Calculated properties

crystal  space group  system  method  remark  result
polar orthorhombic (Pca21) HfO$_2$ with Mg on 3.12% of the cation sites and compensating vacancies on 1.56% of the O sites  -  uniform cation-plane-crossing switching path through Pbcm (oxygen crosses), (001) film, ε$_{biax}$ = -3%, one quasirandom Hf$_{31}$MgO$_{63}$ cell  r2SCAN+rVV10  -  mean displacement of the anion sublattice relative to the cation sublattice 0.680 angstrom; path-averaged dynamical charge of the anion -1.93 e
a-InGaZnO (In:Ga:Zn = 4:2:3)  -  O atom (neighbours Zn at 1.91 Å (which has 4 O), Zn at 1.92 Å (4 O), Zn at 2.01 Å (4 O), Zn at 2.02 Å (5 O); 2.46 Å from the defect) at interstitial H (charge 0; as H on metal; nearest metals Zn at 1.8 Å, In at 2.0 Å, Zn at 3.1 Å, In at 3.1 Å and Zn at 3.1 Å)  r²SCAN  a learned potential made the glass; the structure isn't a minimum in HSE06; this form is never the stable one in HSE06  ¹⁷O isotropic hfcc -23.4 MHz; smallest-magnitude principal value of the ¹⁷O hyperfine tensor -8.5 MHz; intermediate-magnitude principal component of the oxygen-17 hyperfine interaction -8.7 MHz; largest-magnitude principal value of the ¹⁷O hyperfine tensor -53.0 MHz
hydroxylated α-cristobalite SiO$_2$(101) (4.9 OH/nm², single silanols)  -  etch step (*O)3Si(OH) + H3PO4(g) → (*O)2Si(OH)(OPO(OH)2) + *OH (H3PO4 breaking the Si-O back bond), in-plane cell area of 1.63 nm²  r2SCAN+rVV10  this method missed its lab check on barriers  reaction barrier measured from the adsorbed initial state 1.30 eV; transition-state energy relative to the separated reactants -0.05 eV; ΔE‡_rev 0.08 eV; effective activation energy E$_a$,eff (greatest rise from any state to any later state) 1.30 eV
Mo(110) with one threefold-site O atom per two top-layer Mo atoms (2×1 periodicity)  -  Cl atom (in Cl3Hf; bonded to Hf, and to 2 Mo of the surface) of the adsorbed product of the step HfCl4 → HfCl3* + Cl*, 0.89 nm⁻² coverage  RPBE ΔSCF on r2SCAN+rVV10 geometries  its lab check passed, but had no case like this; the product may have lower forms  Fermi-referenced Cl 2p3/2 XPS binding energy calibrated to a single measured peak 198.82 eV
otherwise hydrogen-covered silicon (110) surface  -  reaction BH3(g) → BH2* + H* (dissociative adsorption; BH2 goes to the Ge atom and H to the Si atom) at two bonded surface atoms (bare Si and bare Ge), surface supercell of 1.25 nm²  HSE06-D3(BJ)//r2SCAN+rVV10 with a ωB97M-V cluster correction  not checked against measurements  binding energy before reaction (negative if bound) -1.45 eV; E$_{rxn}$ (product vs. separated reactants) -1.86 eV
Cu3 adsorbed on clean wurtzite ZnO(10$\bar{1}$0)  -  energetically preferred 3D or upright adsorption geometry  r2SCAN+rVV10  -  minimum Cu–Cu distance within the cluster 2.26 angstrom; shortest distance to a surface O atom 1.89 angstrom; net Bader charge of the cluster 0.64 e; net Hirshfeld spin moment of the cluster 0.0 μB; E$_{adh}$ (vs. isolated cluster at its as-adsorbed geometry, positive if bound) 3.80 eV
cubic indium monoarsenide  F$\bar{4}$3m, #216  Ca substitutional on In (Ca$_{\mathrm{In}}$), charge state -1  HSE06  -  direction-independent on-site spring constant k of calcium 6.5 eV/Å²
cubic aluminium  Fm$\bar{3}$m, #225  stretched equally in all directions within (100), thickness unconstrained  r²SCAN  -  change in volume when biaxially strained by 0.8% 0.9 %; change in volume when biaxially strained by 2% 2.1 %; change in volume when biaxially strained by 4% 4.2 %; change in volume when biaxially strained by 6% 6.2 %; change in volume when biaxially strained by 8% 8.0 %; change in volume when biaxially strained by 9% 8.4 %
amorphous Si$_3$N$_4$ with surface densities of 4.3 NH$_2$ and 4.3 NH per nm²  -  reaction N-H* + WCl5 → N-WCl4* + HCl at a full inhibitor layer of acetic acid (bound by AcOH + NH2* → C2H3O2* + NH3; 4.3 per nm²), lateral cell area 1.16 nm², under 10 Pa of gas  transition-state theory on HSE06-D3(BJ)//r2SCAN+rVV10  not checked against measurements; its edge-sharing tetrahedra may be unusually reactive; one patch of a glass that a learned potential made; the slab has a lower form; with estimated vibrations  log k (base 10, k in s⁻¹) for the surface reaction from the adsorbed state at 400 °C 0.0
a-InGaZnO (In:Ga:Zn = 10:1:1)  -  In atom (neighbours O at 2.11, 2.14, 2.25, 2.34, 2.38 and 2.41 Å; nearest metal Ga at 3.17 Å; 5.49 Å from the defect) at an O vacancy (charge +1; the missing O was bonded to 3 In and 1 Zn; nearest metals In at 2.2 Å, In at 2.2 Å, Zn at 2.7 Å, In at 2.8 Å and Zn at 3.7 Å)  LAK on r2SCAN geometries  not checked against measurements; a learned potential made the glass; the isotropic part lacks core polarization; this form is never the stable one in HSE06  a$_{iso}$(¹¹⁵In) 61.7 MHz; principal hyperfine parameter A$_{ii}$ of ¹¹⁵In (smallest in magnitude) 61.0 MHz; A$_{mid}$(¹¹⁵In) (hyperfine principal value of intermediate magnitude) 61.2 MHz; ¹¹⁵In hyperfine coupling tensor principal component (largest in magnitude) 62.9 MHz
h-BN  P63/mmc  interstitial H next to interstitial H, at the measured lattice, charge -1, spin 1/2, about C2h symmetry, nucleus: N with 3 B at 1.43 to 1.50 Å, 2.14 Å from the atom with the most spin, mean of 2 alike  HSE06  this charge is never the stable one  ¹⁴N A-tensor eigenvalue of smallest magnitude 1.03 MHz; nitrogen-14 hyperfine interaction tensor eigenvalue with the middle absolute value -1.44 MHz; A(¹⁴N) principal value (largest in magnitude) -1.67 MHz; core-polarization correction to the ¹⁴N Fermi-contact hyperfine coupling -0.29 MHz
hexagonal La$_{10}$Si$_8$O$_3$  P6/mmm, #191  r2SCAN-optimized geometry  r2SCAN + Boltzmann transport with a constant mean free path  not checked against measurements  three-axis-averaged transverse orbital Δρ/ρ(0) at Bℓ = 100 T nm (ℓ the mean free path) 6.1 %; three-axis-averaged transverse orbital Δρ/ρ(0) at Bℓ = 1000 T nm (ℓ the mean free path) 110 %; orbital LMR at B × MFP = 100 T nm (mean of three axes) 3.5 %; orbital LMR at B × MFP = 1000 T nm (mean of three axes) 37 %